Computed values

As measured, Y3Sc2Ga3O12 (garnet, Ia-3d) has a Young's modulus of 218 GPa (single crystal, Nd,Cr-doped laser crystal). At the DFT (r2SCAN) level, YSGG garnet shows a shear elastic modulus of 82 GPa and an elastic modulus of 210 GPa. At the r²SCAN+rVV10 level, MnWO4 (space group P2/c) shows a shear elastic modulus of 60 GPa and an elastic modulus of 158 GPa. At the DFT (r2SCAN) level, TaMo3Ga2C2 (space group P3m1) shows a shear elastic modulus of 101.4 GPa and an elastic modulus of 261 GPa. At the DFT (r2SCAN) level, Sn3Se4 (space group Pbam) shows a shear elastic modulus of 11 GPa and an elastic modulus of 26 GPa. At the r²SCAN+rVV10 level, Pb2As3O6Br (space group P2_1/m) shows a shear elastic modulus of 15 GPa and an elastic modulus of 39 GPa. At the DFT (r2SCAN) level, Cu2HfIn (space group Fm-3m) shows a shear elastic modulus of 57 GPa and an elastic modulus of 149 GPa. According to DFT (r2SCAN), LaIrGeO (space group P4/nmm) has a shear elastic modulus of 49 GPa and an elastic modulus of 127 GPa. According to DFT (r2SCAN), Fe13Ge3 (space group Pm-3m) has a shear elastic modulus of 33 GPa and an elastic modulus of 91 GPa.